Within r2SCAN+rVV10, a single Cu adatom at an A step (with a square microfacet), with In in every second site of its edge, of Cu(111) (remark: this method missed its lab check on barriers; the adatom is metastable, as it's lower once it enters or rearranges the surface; the added element's arrangement is assumed) is found to have an activation energy for adatom hopping on the upper terrace of 0.061 eV, a step-edge diffusion barrier (hopping along the step's foot) of 0.317 eV, a step-edge crossing barrier for a downward hop, referenced to the adatom at the upper edge of 0.623 eV, an ES barrier for descent by hopping, E_saddle(step) − E_saddle(terrace) of 0.492 eV, an activation energy for step descent via the exchange mechanism, starting at the upper edge of 0.167 eV and an excess energy of the exchange-descent transition state over the terrace-diffusion transition state of 0.036 eV.
a single Rh adatom at an Ru-substituted B-type step of Rh(111), with every second edge atom replaced by Ru was studied in r2SCAN+rVV10 (remark: this method missed its lab check on barriers; the slab's magnetism may be an artefact; the added element's arrangement is assumed), where its activation energy for adatom hopping on the upper terrace equals 0.174 eV, its activation energy for step descent via the exchange mechanism, starting at the upper edge equals 0.143 eV and its excess energy of the exchange-descent transition state over the terrace-diffusion transition state equals -0.091 eV.